We ran r2SCAN meta-GGA on cubic LiAuSb [F-43m, #216] (+1.5% uniaxial deformation along [110]) and found that its D(E_F) is 0.409 states/eV per atom, its average Fermi velocity is 8.268 10⁵ m/s, its ΔE vs. the undeformed cell is 0.386 meV atom⁻¹ and its uniaxial stress σ (positive in tension) is 0.422 GPa.
We ran DFT (PBEsol) on trigonal TaV2RuCN3 [P3m1, #156] and found that its D(E_F) is 0.600 states/eV per atom.
We ran r2SCAN meta-GGA on RuNiAl2 [P4/mmm] and found that its D(E_F) is 0.334 states/eV per atom and its average Fermi velocity is 5.489 10⁵ m/s.
We ran WC on Al3Sn [C2/m] and found that its D(E_F) is 0.435 states/eV per atom and its average Fermi velocity is 11.16 10⁵ m/s.
We ran DFT (PBE) on hexagonal TaNbP2 [P-6m2, #187] (at 3 GPa) and found that its D(E_F) is 0.639 states/eV per atom and its average Fermi velocity is 3.312 10⁵ m/s.
We ran revPBE on cubic SrNbO3 and found that its D(E_F) is 0.240 states/eV per atom.
When tetragonal BiVO4 [P-4m2, #115] (at 5 GPa) is calculated with rev-vdW-DF2, the D(E_F) is 0.438 states/eV per atom.
We ran DFT (PBEsol) on TlInNP [R3m] (at 6 GPa) and found that its D(E_F) is 0.189 states/eV per atom.
When hexagonal TiMoSe4 [P-6m2, #187] (at 6 GPa) is calculated with DFT-LDA, the D(E_F) is 0.285 states/eV per atom.
We ran RPBE on orthorhombic Hf3Ti3AuAl2 [Amm2, #38] and found that its D(E_F) is 0.901 states/eV per atom.
We ran DFT-LDA on Cu5NiSn2 [Amm2] (at 5 GPa) and found that its D(E_F) is 0.374 states/eV per atom.
When tetragonal CuMn7C2 [P4/mmm, #123] is calculated with DFT-LDA (remark: doubtful), the D(E_F) is 0.807 states/eV per atom, the degree of spin polarisation around E_F is 46.59 % and the maximum local spin moment is 3.012 μB.
We ran r2SCAN meta-GGA on tetragonal PtNi3Al4 [P4/mmm, #123] and found that its D(E_F) is 0.402 states/eV per atom.
Measurements on unstrained Ni3Fe (Cu3Au type, Pm-3m) find an ordered moment of 2.97 μB (for Fe, ordered, neutron diffraction). We ran r2SCAN meta-GGA on L12 Ni3Fe [Pm-3m, #221] ((001)-plane biaxial strain: -4.5%, cell clamped out of plane) and found that its D(E_F) is 0.594 states/eV per atom, its average Fermi velocity is 4.050 10⁵ m/s, its degree of spin polarisation around E_F is -60.86 %, its maximum local spin moment is 3.052 μB, its ΔE vs. the undeformed cell is 73.95 meV atom⁻¹ and its average of the two in-plane principal stresses (tension taken as positive) is -27.30 GPa.
When rocksalt ScP [Fm-3m, #225] is calculated with DFT (PBEsol), the D(E_F) is 0.126 states/eV per atom, the Voigt–Reuss–Hill shear modulus is 67.57 GPa, the VRH Young's modulus is 166.8 GPa, the elastic stiffness c11 is 241.7 GPa, the elastic stiffness c12 is 35.76 GPa and the elastic stiffness c44 is 50.64 GPa.
Experimentally, Ni (Fm-3m) has a shear modulus of 78 GPa (fcc), a Young's modulus of 207 GPa and a C11 of 246.5 GPa (single crystal, 293 K, adiabatic). When Ni is calculated with DFT (PBE), the D(E_F) is 1.713 states/eV per atom, the average Fermi velocity is 2.867 10⁵ m/s, the degree of spin polarisation around E_F is -80.18 %, the Voigt–Reuss–Hill shear modulus is 93.91 GPa, the VRH Young's modulus is 243.0 GPa and the elastic stiffness c11 is 275.0 GPa.